First-principles data

Formula  Case  Theory  Remark  Average AIM (Bader) charge of Ba [e]  Average AIM (Bader) charge of Hf [e]  Average AIM (Bader) charge of O [e]
P42/nmc tetragonal HfO2, Ba on 3.12% of cation sites, compensating O vacancies on 1.56% of O sites  in-plane lattice fixed to the polar phase's (111) plane at -2% biaxial strain, most stable orientation of this phase, one Hf31BaO63 special quasirandom structure  r2SCAN+rVV10  the tetragonal cell is distorted, and is tetragonal only on average  1.54  2.73  -1.37